Task: estimate the DFT (PBEsol) result for a 6-atom copper cluster adsorbed on θ-TaN(0001) whose next N sites are all filled by NH (lowest form found, unreacted with the surface) (remark: the same calculation in r2SCAN+rVV10 missed its lab check; an idealized termination).
Answer: binding energy per atom relative to isolated adatoms (positive = bound) 0.52 eV, E_(N−1) + E$_1$ − E$_N$ (adsorbed clusters and isolated adatom) 0.92 eV, formation energy per atom relative to the bulk metal 1.54 eV, mean adsorption energy per atom relative to free atoms (positive = exothermic) 2.54 eV, energy to split into supported clusters of 4 and 2 atoms 1.69 eV and energy to split into supported clusters of 3 and 3 atoms 1.00 eV

Task: estimate the r2SCAN+rVV10 result for Ag_3/WC(0001)-W (clean surface, W-terminated) (lowest form found, unreacted with the surface) (remark: this method missed its lab check).
Answer: binding energy per atom relative to isolated adatoms (positive = bound) -0.01 eV, E_(N−1) + E$_1$ − E$_N$ (adsorbed clusters and isolated adatom) 0.09 eV, formation energy per atom relative to the bulk metal 0.07 eV and mean adsorption energy per atom relative to free atoms (positive = exothermic) 3.10 eV

Q: What does DFT (PBEsol) give for Cu_4 on clean RuO$_2$(110) (lowest form found, unreacted with the surface) (remark: the same calculation in r2SCAN+rVV10 missed its lab check; the slab's magnetism may be an artefact)?
A: The binding energy per atom relative to isolated adatoms (positive = bound) is 0.89 eV, the E_(N−1) + E$_1$ − E$_N$ (adsorbed clusters and isolated adatom) is 1.45 eV, the formation energy per atom relative to the bulk metal is 0.73 eV, the mean adsorption energy per atom relative to free atoms (positive = exothermic) is 3.35 eV and the energy to split into supported clusters of 2 and 2 atoms is 0.61 eV.

Task: estimate the rev-vdW-DF2 result for a 6-atom Pd cluster on bare AlN(10-10) (lowest form found, unreacted with the surface) (remark: the same calculation in r2SCAN+rVV10 missed its lab check; a larger cell may hold a lower, longer shape).
Answer: binding energy per atom relative to isolated adatoms (positive = bound) 0.51 eV, E_(N−1) + E$_1$ − E$_N$ (adsorbed clusters and isolated adatom) 0.83 eV, formation energy per atom relative to the bulk metal 0.68 eV, mean adsorption energy per atom relative to free atoms (positive = exothermic) 3.34 eV, energy to split into supported clusters of 4 and 2 atoms 1.41 eV and energy to split into supported clusters of 3 and 3 atoms 1.76 eV

Task: estimate the RPBE result for Mn5 cluster on Ru(0001) (lowest form found, unreacted with the surface) (remark: the same calculation in r2SCAN+rVV10 missed its lab check).
Answer: binding energy per atom relative to isolated adatoms (positive = bound) 0.14 eV, E_(N−1) + E$_1$ − E$_N$ (adsorbed clusters and isolated adatom) 0.27 eV, mean adsorption energy per atom relative to free atoms (positive = exothermic) 3.20 eV and energy to split into supported clusters of 3 and 2 atoms 0.34 eV

Q: What does DFT (PBEsol) give for Bi6 cluster on Mo(110) (lowest form found, unreacted with the surface) (remark: the same calculation in r2SCAN+rVV10 missed its lab check)?
A: The binding energy per atom relative to isolated adatoms (positive = bound) is -0.05 eV, the mean adsorption energy per atom relative to free atoms (positive = exothermic) is 4.59 eV, the energy to split into supported clusters of 4 and 2 atoms is 0.20 eV and the energy to split into supported clusters of 3 and 3 atoms is 0.17 eV.

Task: estimate the DFT (PBEsol) result for Ag3 cluster on Cu(100) (lowest form found, unreacted with the surface) (remark: the same calculation in r2SCAN+rVV10 missed its lab check).
Answer: binding energy per atom relative to isolated adatoms (positive = bound) 0.17 eV, E_(N−1) + E$_1$ − E$_N$ (adsorbed clusters and isolated adatom) 0.28 eV, formation energy per atom relative to the bulk metal 0.15 eV and mean adsorption energy per atom relative to free atoms (positive = exothermic) 2.94 eV

Task: estimate the HSE06+D3(BJ)//r2SCAN+rVV10 result for Al_6 on low-temperature (α) cristobalite SiO$_2$(101), 4.9 F·nm⁻² (lowest form found, unreacted with the surface) (remark: the same calculation in r2SCAN+rVV10 missed its lab check; rests on an intact structure that is metastable against reacting with the surface).
Answer: binding energy per atom relative to isolated adatoms (positive = bound) 1.70 eV, mean adsorption energy per atom relative to free atoms (positive = exothermic) 2.06 eV and energy to split into supported clusters of 4 and 2 atoms 3.67 eV

Task: estimate the r2SCAN+rVV10 result for a 2-atom Ti cluster on bare β-Mo$_2$N(001) (lowest form found, unreacted with the surface) (remark: this method missed its lab check; rests on an intact structure that is metastable against reacting with the surface; the slab's magnetism may be an artefact).
Answer: binding energy per atom relative to isolated adatoms (positive = bound) 0.34 eV, E_(N−1) + E$_1$ − E$_N$ (adsorbed clusters and isolated adatom) 0.69 eV, formation energy per atom relative to the bulk metal 0.45 eV and mean adsorption energy per atom relative to free atoms (positive = exothermic) 4.43 eV

Q: What does r2SCAN+rVV10 give for Sb ad-cluster of 5 atoms on Si(111) with full H termination, one H to each top Si atom (lowest form found, unreacted with the surface) (remark: this method missed its lab check; rests on an intact structure that is metastable against reacting with the surface)?
A: The binding energy per atom relative to isolated adatoms (positive = bound) is 2.06 eV, the E_(N−1) + E$_1$ − E$_N$ (adsorbed clusters and isolated adatom) is 1.50 eV, the mean adsorption energy per atom relative to free atoms (positive = exothermic) is 2.22 eV and the energy to split into supported clusters of 3 and 2 atoms is 2.47 eV.

Q: What does HSE06+D3(BJ)//r2SCAN+rVV10 give for adsorbed Mo cluster of size n = 6 on an isolated MoS$_2$ monolayer with a 1/16 fraction of S vacancies in its top S plane (lowest form found, unreacted with the surface) (remark: the same calculation in r2SCAN+rVV10 missed its lab check; each separated part has a vacancy of its own; the program warned about an electronic state)?
A: The binding energy per atom relative to isolated adatoms (positive = bound) is -0.43 eV.

Task: estimate the DFT (PBEsol) result for a 2-atom Mo cluster on Si0.5Ge0.5(100)-(2×1), with one H on each dimer atom (lowest form found, including any reaction with the surface) (remark: the same calculation in r2SCAN+rVV10 missed its lab check; an atom lies within the surface; includes the cost of raising sunken adatoms to the surface; it reacts with the surface, and a lower structure may well be missing).
Answer: binding energy per atom relative to isolated adatoms (positive = bound) 1.04 eV